Simulation summary

Calculations on a neutral vacant Ir site in RuIr3O8 [R-3, #148] (24-atom host supercell, chemical potentials taken from the elemental phases) with r2SCAN yield a formation energy of 3.7 eV.

With HSE06, we obtain for a neutral Hf-on-Ta antisite (site 3 of 3) in HfTa3Nb2N6 [P3m1, #156] (48-atom host supercell, chemical potentials taken from the elemental phases) (remark: doubtful: it includes the strain energy of another functional's geometry) a formation energy of -0.9 eV.

With SevenNet-0 (machine-learned potential), we obtain for a neutral vacant Zn site in ZrAuZn4 [P6/mmm, #191] (36-atom host supercell, chemical potentials taken from the elemental phases) a formation energy of 0.3 eV.

Calculations on a neutral Al-on-Zn antisite in Ca4ZnAl [P4/mmm] (24-atom cell, from the pure elements) with mBEEF (remark: doubtful: it includes the strain energy of another functional's geometry) yield a formation energy of 0.1 eV.

With LDA, we obtain for a neutral vacant In site (site 1 of 5) in In5Al3Sb8 [Cm, #8] (48-atom host supercell, chemical potentials taken from the elemental phases) (remark: doubtful: it includes the strain energy of another functional's geometry) a formation energy of 2.5 eV.

Calculations on a neutral vacant In site (site 1 of 2) in CaIn2SnO6 [R3, #146] (30-atom host supercell, chemical potentials taken from the elemental phases) with PBEsol (remark: doubtful: the cell, or its vacuum, may be too small for this result) yield a formation energy of 8.5 eV.

With r2SCAN, we obtain for a neutral Mn-on-Fe antisite in MnZnFe4O8 [F-43m, #216] (28-atom host supercell, chemical potentials taken from the elemental phases) (remark: doubtful) a formation energy of -1.5 eV.

With PET-OMat-S (machine-learned potential), we obtain for a neutral vacant Ba site (site 1 of 3) in Ba5AuAg4 [P4/mmm, #123] (40-atom host supercell, chemical potentials taken from the elemental phases) a formation energy of 1.1 eV.

Calculations on a neutral As vacancy (site 5 of 5) in In7GaAs5Sb3 [Pm] (32-atom cell, from the pure elements) with SOGGA (remark: doubtful: it includes the strain energy of another functional's geometry) yield a formation energy of 2.2 eV.

Calculations on a neutral Ti vacancy (site 3 of 3) in NbTi3O8 [Pmm2] (24-atom cell, from the pure elements) with r2SCAN yield a formation energy of 10.9 eV.

With r2SCAN+SOC, we obtain for a neutral Pd-on-Al antisite in Ta2PdAl3 [P6_3/mmc, #194] (36-atom host supercell, chemical potentials taken from the elemental phases) (remark: doubtful: it includes the strain energy of another functional's geometry) a formation energy of 0.6 eV.

Calculations on a neutral Sc-on-Sb antisite (site 1 of 3) in Sc4Sb3Se [Pmm2, #25] (32-atom host supercell, chemical potentials taken from the elemental phases) with PBEsol yield a formation energy of 3.7 eV.

With TM, we obtain for a neutral vacant Se site (site 3 of 5) in Sn3GeS3Se5 [P3m1, #156] (48-atom host supercell, chemical potentials taken from the elemental phases) (remark: doubtful: it includes the strain energy of another functional's geometry) a formation energy of 1.6 eV.

Calculations on a neutral As-on-Rh antisite (4-fold site) in SrRh6SbAs3 [P-6m2] (33-atom cell, from the pure elements) with HSE06 (remark: doubtful: it includes the strain energy of another functional's geometry) yield a formation energy of 2.7 eV.

With PET-OMat-S (machine-learned potential), we obtain for a neutral Si vacancy in LaCu6Si2 [P4/mmm] (36-atom cell, from the pure elements) a formation energy of 2.0 eV.

Calculations on a neutral vacant Ga site in RuGa2Al6 [P31m, #157] (27-atom host supercell, chemical potentials taken from the elemental phases) with r2SCAN-L (remark: doubtful: it includes the strain energy of another functional's geometry) yield a formation energy of 1.1 eV.

Calculations on a neutral Ag vacancy in AgCu4Sn [F-43m] (24-atom cell, from the pure elements) with PET-MAD-S 1.6 (machine-learned potential) yield a formation energy of 0.8 eV.

With r2SCAN, we obtain for a neutral Si-on-Co antisite in FeCoHfSi2 [I-4m2, #119] (25-atom host supercell, chemical potentials taken from the elemental phases) a formation energy of 1.8 eV.

Calculations on a neutral Cu vacancy in Pd3Au4Cu [C2/m] (32-atom cell, from the pure elements) with r2SCAN+SOC (remark: doubtful: it includes the strain energy of another functional's geometry) yield a formation energy of 1.0 eV.

With LDA, we obtain for a neutral vacant Ga site (next to 4 As) in InGa2N2As [P3m1, #156] (48-atom host supercell, chemical potentials taken from the elemental phases) (remark: doubtful: it includes the strain energy of another functional's geometry) a formation energy of -0.1 eV.

Calculations on a neutral vacant C site (site 2 of 2) in Ti6RuAlC4 [P-6m2, #187] (48-atom host supercell, chemical potentials taken from the elemental phases) with PET-OMAD-S (machine-learned potential) yield a formation energy of 1.8 eV.

With HSE06+D3(BJ), we obtain for a neutral vacant Te site (next to 1 Hf and 2 Ta) in HfTaSe2Te2 [P-1, #2] (24-atom host supercell, chemical potentials taken from the elemental phases) (remark: doubtful: it includes the strain energy of another functional's geometry) a formation energy of 2.6 eV.

Calculations on a neutral Ir-on-Ni antisite in IrNiCu2Al4 [Cmm2, #35] (32-atom host supercell, chemical potentials taken from the elemental phases) with r2SCAN+rVV10 yield a formation energy of -1.4 eV.

Calculations on a neutral vacant La site (next to 3 N and 3 O) in La6CN2O3 [C2/m, #12] (36-atom host supercell, chemical potentials taken from the elemental phases) with PET-MAD-S 1.6 (machine-learned potential) yield a formation energy of 2.7 eV.

Calculations on a neutral vacant S site (site 4 of 5) in TiPt4S10 [P-3m1, #164] (45-atom host supercell, chemical potentials taken from the elemental phases) with PET-OMat-S+D3(BJ) (machine-learned potential) yield a formation energy of 2.0 eV.

With r2SCAN, we obtain for a neutral vacant Sb site (next to 3 Pt and 1 Sb) in MnPt3Sb8 [R-3, #148] (24-atom host supercell, chemical potentials taken from the elemental phases) (remark: not the ground state) a formation energy of 2.7 eV.

With rev-vdW-DF2, we obtain for a neutral vacant Bi site in tetragonal BiOBr [P4/nmm, #129] (24-atom host supercell, chemical potentials taken from the elemental phases) a formation energy of 6.8 eV.

Calculations on a neutral vacant O site (site 1 of 4) in ZnSnGe2O7 [C2, #5] (33-atom host supercell, chemical potentials taken from the elemental phases) with MACE-MPA-0 (machine-learned potential) yield a formation energy of 3.4 eV.

Calculations on a neutral Au interstitial in Au3Ag7In2 [P3m1, #156] (48-atom host supercell, chemical potentials taken from the elemental phases) with r2SCAN (remark: doubtful: the cell, or its vacuum, may be too small for this result) yield a formation energy of 1.2 eV.

With PBEsol, we obtain for the neutral O interstitial in SrScPd2Al [I-4m2, #119] (25-atom host supercell, chemical potentials taken from the elemental phases) a formation energy of -3.7 eV.

With PET-MAD-S 1.6 (machine-learned potential), we obtain for a neutral vacant Pt site (site 3 of 3) in PdPt3Ge2 [Pmc2_1, #26] (24-atom host supercell, chemical potentials taken from the elemental phases) (remark: doubtful: it relaxed to a cell whose proportions differ from the given one's by over 8%) a formation energy of 0.5 eV.

Calculations on a neutral vacant Rh site (site 2 of 3) in WRh3 [C2/m, #12] (32-atom supercell, Rh-rich conditions) with SOGGA (remark: doubtful: it includes the strain energy of another functional's geometry) yield a formation energy of 3.4 eV.